rev-vdW-DF2 run on Hf₂ZrSnS₈ in P1̄, P1̄ configuration finished: hole conductivity effective mass (directional harmonic mean) = 0.695 mₑ, energy relative to the ordered C2/m structure = 2.619 meV/atom
TPSS run on C₄H₁₁NO₂Te in Pmn2₁ finished: hole conductivity effective mass (directional harmonic mean) = 1.621 mₑ
r²SCAN run on LaAg₅Se₄ in C2/m, -0.8% (100) biaxial strain finished: longest center-to-vertex distance in the La coordination polyhedron = 3.071 Å, lattice strain perpendicular to the (100) planes = 0.856 %
PET-OMAD-S (machine-learned potential) run on Zn₂Si in Fm3̄m finished: K0 = 86 GPa